We ran PBEsol on the (10-10) surface of CoCu (P63/mmc) (4.3 Å film) and found that its work function is 4.87 eV.
We ran PBEsol on the AgCu₂Al₃(110) surface (P2/m, no. 10) (film 7.1 angstroms in thickness) and found that its work function is 4.44 eV.
When a free-standing 2D crystal of WHfSTe₃ is calculated with r²SCAN (remark: doubtful), the work function is 5.02 eV.
We ran HSEsol on the marcasite-type ruthenium diantimonide(100) surface (Pnnm, no. 58) (film 12.0 angstroms in thickness) (remark: doubtful: the step to a band edge, which was taken from another method's bands, may not hold here) and found that its work function is 4.86 eV.
We ran PBE on a free-standing 2D crystal of Ta₂WS₆ and found that its work function is 5.87 eV.
We ran PBE on the (100) surface of ScTaGa2Si2 (C2) (8.9 Å film) and found that its work function is 4.20 eV.
We ran PW91 on the La₃Sn₇(100) surface (Cmmm, no. 65) (film 6.8 angstroms in thickness) and found that its work function is 3.47 eV.
We ran PBEsol on the (101) surface of Zr2Ni (I4/mcm) (4.0 Å film) and found that its work function is 3.63 eV.
We ran PBEsol on the point defect Vac_{Se}⁰ (next to 3 Ti) in a sheet of Ti₃SnSe₈ (36 atoms/cell) (remark: doubtful) and found that its work function is 5.17 eV.
We ran revPBE on a sheet of Ge4S5Se3 (remark: doubtful) and found that its work function is 5.48 eV.
When the CSi₃(112̄0) surface (P3m1, no. 156) (film 5.0 angstroms in thickness) is calculated with PBE, the work function is 5.03 eV.
We ran rev-vdW-DF2 on a sheet of GeBiSbSe4 (R3m) (2 layers) (remark: doubtful) and found that its work function is 5.89 eV.